Crystal; Space group; Functional; V/N [Å³ per atom]
Au3CdSn; P3m1; MACE-MPA-0 (machine-learned potential); 22